Simulation summary

compound & system & theory & remark & result \\
\hline
InAlP2 (P-4m2) with C on 6.25% of the In sites (6.8×10²⁰ cm⁻³) & ordered alloy, periodic array of neutral dopants, at the undoped r2SCAN lattice, a competing form, site symmetry -42m & r2SCAN meta-GGA & not checked against measurements & energy relative to the preferred form with site symmetry m 0.21 eV; average bond length around C 2.056 angstrom; distance of C from the ideal lattice position 0.00 angstrom; total magnetization per dopant atom 0.90 μB \\
Cl-doped MgZnO2 (Pmc2₁), 3.12% Cl_O, 1.3×10²¹ cm⁻³ & ordered alloy, periodic array of neutral dopants, site beside 2 Mg and 2 Zn, at the undoped r2SCAN lattice, a competing form, moved to the site beside 2 Mg and 2 Zn, site symmetry m & r2SCAN meta-GGA & not checked against measurements & energy relative to the preferred form with site symmetry m 0.23 eV; average bond length around Cl 2.379 angstrom; minimum nearest-neighbor bond length d_min of Cl 2.358 angstrom; d_max(Cl–NN) 2.430 angstrom; distance of Cl from the ideal lattice position 0.07 angstrom \\
Ge-substituted InGaZnO4 (R3m, 25% of the Zn sublattice, 3.1×10²¹ cm⁻³) & crystal with Ga and Zn in separate layers, periodic array of neutral dopants, at the undoped r2SCAN lattice, a competing form, site symmetry 3m & r2SCAN meta-GGA & not checked against measurements & energy relative to the preferred form with site symmetry m 0.54 eV; average bond length around Ge 1.855 angstrom; minimum nearest-neighbor bond length d_min of Ge 1.847 angstrom; d_max(Ge–NN) 1.857 angstrom; distance of Ge from the ideal lattice position 0.01 angstrom \\
β-phase Ga2O3 (C2/m) doped on Ga sites to Ta/(Ta + Ga) = 2.5 at.% (9.5×10²⁰ Ta atoms/cm³) & periodic array of neutral dopants, site beside 6 O, at the undoped r2SCAN lattice, a competing form, moved to the site beside 4 O, site symmetry m & r2SCAN meta-GGA & not checked against measurements & energy relative to the preferred form with site symmetry m 0.80 eV; average bond length around Ta 1.940 angstrom; minimum nearest-neighbor bond length d_min of Ta 1.872 angstrom; d_max(Ta–NN) 1.988 angstrom; distance of Ta from the ideal lattice position 0.44 angstrom; total magnetization per dopant atom 0.97 μB \\